HfTa2Nb2N5 [I4mm], +1.5% biaxial strain in the (001) plane by PBEsol (remark: doubtful) -> d_min(N–first shell) 2.133 Å
Zr6CN5 [#10] by r2SCAN -> d_min(N–first shell) 2.284 Å, longest N–X distance (X = first-shell neighbor) 2.335 Å
InScY6N8 [#12] by LDA -> d_min(N–first shell) 2.295 Å, longest N–X distance (X = first-shell neighbor) 2.413 Å
InSc2YN4 [#10] by PBEsol -> d_min(N–first shell) 2.231 Å, longest N–X distance (X = first-shell neighbor) 2.393 Å
InSc2Y3N6 [#8] by PBEsol -> d_min(N–first shell) 2.256 Å, longest N–X distance (X = first-shell neighbor) 2.431 Å
SiGeN2O [#4] by PBEsol -> d_min(N–first shell) 1.729 Å, longest N–X distance (X = first-shell neighbor) 1.836 Å
Ti4N4SO [#8] by PBE -> d_min(N–first shell) 1.904 Å, longest N–X distance (X = first-shell neighbor) 1.936 Å
GaScY6N8 [#10] by PBEsol -> d_min(N–first shell) 2.244 Å, longest N–X distance (X = first-shell neighbor) 2.439 Å
GeSi5N8 [#6] by LDA -> d_min(N–first shell) 1.713 Å, longest N–X distance (X = first-shell neighbor) 1.824 Å
AlInSc3N5 [#8] by r2SCAN -> d_min(N–first shell) 2.102 Å, longest N–X distance (X = first-shell neighbor) 2.366 Å
Ga2NP [#6] by PBEsol -> d_min(N–first shell) 1.947 Å, longest N–X distance (X = first-shell neighbor) 2.164 Å
Al3In2NP4 [#8] by PBEsol -> d_min(N–first shell) 2.060 Å, longest N–X distance (X = first-shell neighbor) 2.209 Å
SnGe2N4 [#11] by r2SCAN -> d_min(N–first shell) 1.832 Å, longest N–X distance (X = first-shell neighbor) 2.053 Å
SiGe5N8 [Pm] by LDA -> d_min(N–first shell) 1.731 Å, longest N–X distance (X = first-shell neighbor) 1.867 Å
ZnMgSi2N4 [#7] by PBEsol -> d_min(N–first shell) 1.742 Å, longest N–X distance (X = first-shell neighbor) 1.771 Å
HfZrCN [P21/m] by PBEsol -> d_min(N–first shell) 2.272 Å, longest N–X distance (X = first-shell neighbor) 2.329 Å